DFT results

## clean Rh(111) surface, surface Rh atom (bonded to 9 Rh, and to O of the adsorbate; level with the adsorbate-free surface's top heavy atom) beside intact adsorbed RuO4, coverage 1.01 per nm²
PBEsol ΔSCF on r2SCAN+rVV10 geometries results
remark: its lab check passed, but had no case like this; partly dissociated, with a bond stretched by over 18%; at best metastable, as a reacted form is lower
Rh 3d5/2 XPS peak position on a Fermi-referenced binding-energy scale calibrated with one measured line: 306.79 eV
Rh 3d5/2 CLS relative to the substrate component: -0.43 eV